When a surface O atom (bonded to Si, and to Al of the adsorbate; 0.4 Å below the adsorbate-free surface's top heavy atom; one of 3 alike) beside the adsorbed product of the step O-H* + (O)2AlCl* → (O)3Al* + HCl (earlier: AlCl3 monomer binds at O-H and loses Cl as HCl, then the grafted group loses Cl as HCl to another O-H) on amorphous SiO2 with 4.1 OH groups/nm² (coverage = 0.69/nm2) is calculated with r2SCAN on r2SCAN+rVV10 geometries (remark: one small patch, and a learned potential made the glass; the surface is metastable, as it has a lower form; the product may have lower forms), the Bader charge on O in the ground state is -1.59 e, the QTAIM charge of O in the presence of the core hole, including the hole's charge is -0.86 e and the initial-state O 1s CLS range over like atoms (max − min) is 0.23 eV.